First-principles data

formula  space group  case  theory  remark  top zone-centre optical mode [cm-1]
Ag2In2SeS3  C2  +0.5% biaxial strain in the (001) plane  PBEsol  without LO-TO splitting  306
trigonal Sr₃TiAl₂O₉  P-3m1  (0001) plane strained biaxially by -0.5%  MACE-MPA-0 (machine-learned potential)  without LO-TO splitting  681
rhombohedral ordered W₀.₅Mo₀.₅O₃  R3m  at 6 gigapascals  HSE06  without LO-TO splitting  1129
orthorhombic Mo₂PtCo  Pmm2  -  PET-OMat-S (machine-learned potential)  without LO-TO splitting  213